At the DFT (r2SCAN) level, the (10-11) surface of ScTaN<sub>2</sub> (P6<sub>3</sub>/mmc) shows a surface energy σ of 2.72 J m-2.